Calculated properties

r2SCAN+rVV10 predicts that initially bare amorphous HfO2, after adsorbing 2.5 HBr per nm² (1.20 nm² cell) (remark: a rebuilt layer, which a real surface needn't reach; from a provisional projection; one patch of a glass that a learned potential made) has an ICOHP(Br-Hf), mean for added Br bonded to 2 Hf of -2.70 eV and a mean BO(Br–Hf) by ICOBI, added Br bonded to 2 Hf of 0.46.